First-principles data

LDA run on YbVO4 (space group I41/amd), (100) slab, 7.0 Å thick film finished: near-Fermi-level density of states (DOS, window half-width ≈ 0.2 eV) = 1.676 states/eV per atom, spin polarization near the Fermi level = -99.44 %, max. atomic spin moment ms = 0.801 μB
PBEsol run on Sc3Au2Cu (space group P4/mmm), (101) slab, 9.4 Å thick film finished: near-Fermi-level density of states (DOS, window half-width ≈ 0.2 eV) = 0.902 states/eV per atom
PET-MAD-S 1.6 (machine-learned potential) run on BaAg2Sn2 (space group I4/mmm), (100) surface, 4.8 Å film finished: specific surface energy = 0.72 J/m^2
r²SCAN run on Ti2GaN MAX phase, nickel replacing gallium, 1 in every 8 substituted finished: lattice parameter along the a axis = 2.993 Å, unit cell dimension c = 13.19 Å, ⟨d⟩ from the doped site to its 12 NNs = 2.858 Å, volume change per atom = -0.791 %
SG4 run on InNiSb (space group F-43m) (remark: doubtful) finished: near-Fermi-level density of states (DOS, window half-width ≈ 0.4 eV) = 0.345 states/eV per atom
HISS run on Ta2RuRhGaAl (space group Amm2) finished: near-Fermi-level density of states (DOS, window half-width ≈ 0.4 eV) = 0.306 states/eV per atom, excess enthalpy over a mechanical mixture of P-6m2 Ta2Rh2GaAl and P-6m2 Ta2Ru2GaAl = -19.98 meV per atom
PET-OMat-S+D3(BJ) (machine-learned potential) run on SrCaLa2Ag2Te6 (space group Pm) finished: incompressibility = 39 GPa
r²SCAN run on AgAl6 (space group I4/mmm), (101) surface, 8.6 Å film finished: specific surface energy = 1.05 J/m^2
PBEsol run on VMo4GeSi2 (space group C2/c), aluminum replacing germanium, 1 in every 4 substituted finished: substitution energy = -0.17 eV
r²SCAN run on In2SnO5 (space group Cmcm), (001) surface, 10.5 Å film finished: specific surface energy = 1.20 J/m^2
HSE06 run on SrGeF, thin film exposing the (11-20) face, about 8 Å thick, orientation given in the ordered crystal's axes, with tin in place of the outermost germanium finished: electron affinity (EA) = 3.12 eV
r²SCAN run on RhInBi (space group F-43m), (110) slab, 20.5 Å thick film finished: average nearest-neighbor distance = 2.771 Å, film thickness measured between the outermost atomic centers = 18.64 Å, shortest interatomic distance = 2.640 Å
mBJ run on scheelite-type ZrSiO4, platinum replacing zirconium, 1 in every 4 substituted finished: calculated largest Eg near the Fermi energy = 2.835 eV, calculated highest occupied to lowest unoccupied eigenvalue gap = 2.835 eV [observed: undoped ZrSiO4 (body-centred tetragonal, I41/amd): band gap = 6.5 eV (approximate experimental value)]
r²SCAN run on Sc4Co3Ga (space group P4/mmm) finished: near-Fermi-level density of states (DOS, window half-width ≈ 0.4 eV) = 0.399 states/eV per atom, spin polarization near the Fermi level = 17.15 %, max. atomic spin moment ms = 1.152 μB
PBEsol run on NiSi2 (space group Fm-3m), (311) slab, 14.6 Å thick film finished: electron work function = 4.94 eV [observed: NiSi2 (Fm-3m): work function = 5.03 eV]
HISS run on NaInSi2O6 (space group C2/c) finished: calculated smallest valence-to-conduction band gap at the same k-point = 6.836 eV